Computed values

formula  symmetry  case  method  result
BaYSnP3  #63  -  HSE06  computed least direct gap 0.85 eV; computed band gap with spin-orbit coupling 0.65 eV
Sb4Te2Se  #166  -  HSE06  computed band gap 0.00 eV
NiCd7Si8As12P4  P1  -  B3LYP  formation energy -0.20 eV per atom
Cs2HfI4Br2  #12  -  HSE06  computed least direct gap 3.11 eV; computed band gap with spin-orbit coupling 2.95 eV
Mg3Mo4N8  P63/mmc  (0001) surface  r2SCAN  surface energy 2.22 J/m²
GdBi30CrSe40S8  #1  -  r2SCAN+rVV10  bulk modulus 30 GPa
Rh2TiIn(2 1 3) slab  #139  -  r2SCAN  surface energy 1.83 J/m²
layered perovskite K2SrTa2O7  -  -  r2SCAN  formation energy -3.01 eV per atom